1. ordered In0.75Ga0.25As0.75Sb0.25 (P4/mmm): r2SCAN average DOS within approximately ±0.2 eV of the Fermi level 0.505 states/eV per atom
2. Cd2IrO4 (P2/m), on the lattice of Mn2IrO4: SCAN+rVV10 average DOS within approximately ±0.2 eV of the Fermi level 0.687 states/eV per atom, highest spin moment of any atom 0.001 Bohr magnetons